Calculated properties

We ran HSE06 fit to orders on orthorhombic MoBr2F2 in Cmce (transition: Néel) and found that its paramagnetic Curie temperature θp by energy-mapping analysis with HSE06 is -82 K.

We ran DFT (r2SCAN) on AlTiTaN4 in Pnma and found that its formation energy from the elements is -1.4 eV/atom.